DFT results

NaHSO4 (P21/c) / r2SCAN / largest phonon frequency in the Brillouin zone: 3235 cm-1 / highest zone-center longitudinal optical phonon frequency: 3235 cm-1 / phonon band centre: 646 cm-1 / Debye temp. (from avg. phonon frequency): 1240 K / largest phonon band gap: 1765 cm-1 / E_ZPE: 120.2 meV atom⁻¹
LuYO4 (Cm, no. 8) / r2SCAN / largest phonon frequency in the Brillouin zone: 909 cm-1 / phonon band centre: 344 cm-1 / Debye temp. (from avg. phonon frequency): 659 K / largest phonon band gap: 300 cm-1 / E_ZPE: 63.9 meV atom⁻¹ / mass-specific isochoric heat capacity at 298 K: 0.358 J/g·K
CrB-type CaSi / r2SCAN / largest phonon frequency in the Brillouin zone: 381 cm-1 / phonon band centre: 209 cm-1 / Debye temp. (from avg. phonon frequency): 401 K / largest phonon band gap: 72 cm-1 / E_ZPE: 38.8 meV atom⁻¹ / mass-specific isochoric heat capacity at 298 K: 0.668 J/g·K
ZnSnSbAs (I212121) / r²SCAN+rVV10 (remark: may be too low, without LO-TO splitting) / largest phonon frequency in the Brillouin zone: 227 cm-1
Pb2WO5 (C2/m) / r2SCAN / largest phonon frequency in the Brillouin zone: 947 cm-1 / phonon band centre: 294 cm-1 / Debye temp. (from avg. phonon frequency): 565 K / largest phonon band gap: 307 cm-1 / E_ZPE: 54.8 meV atom⁻¹ / mass-specific isochoric heat capacity at 298 K: 0.238 J/g·K
double perovskite PtZnLa2O6 / r2SCAN / largest phonon frequency in the Brillouin zone: 651 cm-1 / highest zone-center longitudinal optical phonon frequency: 639 cm-1 / phonon band centre: 301 cm-1 / Debye temp. (from avg. phonon frequency): 577 K / largest phonon band gap: 32 cm-1 / E_ZPE: 56.0 meV atom⁻¹
AlFe2B2 MAB phase / r2SCAN / largest phonon frequency in the Brillouin zone: 917 cm-1 / phonon band centre: 415 cm-1 / Debye temp. (from avg. phonon frequency): 796 K / largest phonon band gap: 60 cm-1 / E_ZPE: 77.2 meV atom⁻¹ / mass-specific isochoric heat capacity at 298 K: 0.558 J/g·K
VCr2ScO6 (R3, no. 146) / r²SCAN+U / largest phonon frequency in the Brillouin zone: 705 cm-1 / highest zone-center longitudinal optical phonon frequency: 690 cm-1 / phonon band centre: 396 cm-1 / Debye temp. (from avg. phonon frequency): 761 K / largest phonon band gap: 11 cm-1 / E_ZPE: 73.7 meV atom⁻¹
SnMg4Ge (R-3m, no. 166) / r2SCAN (remark: may be too low, without LO-TO splitting) / largest phonon frequency in the Brillouin zone: 317 cm-1
RbDy2Cl7 (Pnma) / r²SCAN+rVV10 / largest phonon frequency in the Brillouin zone: 282 cm-1 / highest zone-center longitudinal optical phonon frequency: 282 cm-1 / phonon band centre: 151 cm-1 / Debye temp. (from avg. phonon frequency): 289 K / largest phonon band gap: 0 cm-1 / E_ZPE: 28.0 meV atom⁻¹
CoAsS (P213, no. 198) / r2SCAN / largest phonon frequency in the Brillouin zone: 404 cm-1 / phonon band centre: 268 cm-1 / Debye temp. (from avg. phonon frequency): 514 K / largest phonon band gap: 19 cm-1 / E_ZPE: 49.8 meV atom⁻¹ / mass-specific isochoric heat capacity at 298 K: 0.390 J/g·K
La2ScVS6 (P21/c) / r2SCAN (remark: may be too low, without LO-TO splitting) / largest phonon frequency in the Brillouin zone: 371 cm-1